First-principles data

Formula & Space group & System & Functional & Result \\
\hline
LaLuAl2O6 & I-42m & - & AM05 & hole effective mass m$_{h}$* harmonically averaged over directions 1.003 m_0 \\
WSSe & P3m1, No. 156 & +2.4% (0001) biaxial strain & GFN1-xTB (tight binding) & hole effective mass m$_{h}$* harmonically averaged over directions 0.694 m_0; elastic strain energy 13.56 meV atom⁻¹; avg. in-plane stress (+ = tension) 4.862 GPa \\